DFT results

| formula | symmetry | method | remark | result |
|---|---|---|---|---|
| BaRu2O7 | Ama2 | r2SCAN | not an altermagnet | spin polarisation of a current along its best direction 0.00 %; largest altermagnetic splitting 0.00 eV; mean altermagnetic splitting 0.000 eV |
| SrS2 | I4/mcm | r2SCAN | - | net moment 0.0 μB per atom |
| MnHfO3 | P63cm | r2SCAN+U | - | shear modulus 62 GPa; Young's modulus 166 GPa |
| ThFe3Co2 | P6/mmm | r2SCAN+rVV10 | - | energy of formation 0.0 eV per atom |
| Ba2AgNbO6 | Fm-3m | HSE06 | - | calculated least direct gap 1.77 eV; density 6.77 g/cm³; energy above competing phases 113 meV/atom |
| LaYGa2O6 | C2/c | r2SCAN | - | net moment 0.0 μB per atom |
| Hg2ZnS3 | P1 | r2SCAN+rVV10 | - | net moment 0.0 μB per atom |
| Cu2Zn3O4 | P1 | r2SCAN | - | volume 12 Å³ per atom |
| Ti4FeCoRh4Sn4 | P-42m | r2SCAN | - | bulk modulus 159 GPa |
| ilmenite NaNbO3 | - | r2SCAN | - | net moment 0.0 μB per atom |
| ZnHfRuO6 | P-1 | r2SCAN | the magnetic order is undecided | largest atomic moment 1.29 μB; magnetisation 0.05 T; size of the spin polarisation at Fermi level 12 % |
| KVO3 | Pbcm | G0W0 from r2SCAN, before the exciton | - | calculated band gap by G0W0, before the exciton 5.49 eV |